We ran DFT (r2SCAN) on ZnMoO4 [F-43m] and found that its formation energy ΔEcp relative to the most competing phases is 44 meV atom⁻¹.
We ran DFT (r2SCAN) on SnLaK [#62] and found that its formation energy ΔEcp relative to the most competing phases is 92 meV atom⁻¹.
When VFeRb2O5 [#4] is calculated with DFT (r2SCAN), the formation energy ΔEcp relative to the most competing phases is 20 meV atom⁻¹.
We ran r²SCAN+rVV10 on Cr2PbS4 [#10] and found that its formation energy ΔEcp relative to the most competing phases is 49 meV atom⁻¹.
We ran r²SCAN+U on VFe3O6 [#33] and found that its formation energy ΔEcp relative to the most competing phases is 30 meV atom⁻¹.
We ran r²SCAN+U+rVV10 on FeMn2Cl6 [#136] and found that its formation energy ΔEcp relative to the most competing phases is 14 meV atom⁻¹.
We ran r²SCAN+rVV10 on ClOF [#9] and found that its formation energy ΔEcp relative to the most competing phases is 34 meV atom⁻¹.
When Mg3WN4 [Cmcm] is calculated with DFT (r2SCAN), the formation energy ΔEcp relative to the most competing phases is 35 meV atom⁻¹.
We ran DFT (r2SCAN) on WC-type vanadium(III) nitride and found that its formation energy ΔEcp relative to the most competing phases is -188 meV atom⁻¹ and its density of states at the Fermi energy is 0.10 per eV per atom.
When trimagnesium diantimonide (Mg3Sb2) [#164] is calculated with DFT (r2SCAN), the formation energy ΔEcp relative to the most competing phases is 21 meV atom⁻¹.
When Li6BBiN2 [#1] is calculated with DFT (r2SCAN), the formation energy ΔEcp relative to the most competing phases is 31 meV atom⁻¹.
We ran r²SCAN+U on V2GaO4 [#141] and found that its formation energy ΔEcp relative to the most competing phases is -58 meV atom⁻¹ and its density of states at the Fermi energy is 0.13 per eV per atom.
We ran DFT (r2SCAN) on Cr2AgTe3I [#46] and found that its formation energy ΔEcp relative to the most competing phases is 14 meV atom⁻¹.
We ran DFT (r2SCAN) on IrSn2KS6 [#12] and found that its formation energy ΔEcp relative to the most competing phases is 8 meV atom⁻¹.
We ran DFT (r2SCAN) on RhCs3O3 [#2] and found that its formation energy ΔEcp relative to the most competing phases is 15 meV atom⁻¹.
We ran DFT (r2SCAN) on Al4Ga2O9 [#165] and found that its formation energy ΔEcp relative to the most competing phases is 12 meV atom⁻¹.
When K3As2F9 [#155] is calculated with r²SCAN+rVV10, the formation energy ΔEcp relative to the most competing phases is 172 meV atom⁻¹.
When Pt2MgSc [#123] is calculated with DFT (r2SCAN), the formation energy ΔEcp relative to the most competing phases is 41 meV atom⁻¹, the E_coh is 5.37 eV atom⁻¹ and the density of states at the Fermi energy is 0.39 per eV per atom.
We ran DFT (r2SCAN) on Co2FeInSe4 [I212121] and found that its formation energy ΔEcp relative to the most competing phases is 92 meV atom⁻¹ and its density of states at the Fermi energy is 0.46 per eV per atom.
When ordered Na0.5Li0.5SrF3 [#14] is calculated with DFT (r2SCAN), the formation energy ΔEcp relative to the most competing phases is 55 meV atom⁻¹.
When CuNiBO3F [#7] is calculated with r²SCAN+U, the formation energy ΔEcp relative to the most competing phases is 71 meV atom⁻¹.
When La2CsI5 [#140] is calculated with r²SCAN+rVV10, the formation energy ΔEcp relative to the most competing phases is 26 meV atom⁻¹.
When MnNiSe2 [#5] is calculated with DFT (r2SCAN), the formation energy ΔEcp relative to the most competing phases is 66 meV atom⁻¹.
We ran r²SCAN+U on vanadyl molybdate (VMoO5) [#85] and found that its formation energy ΔEcp relative to the most competing phases is -26 meV atom⁻¹.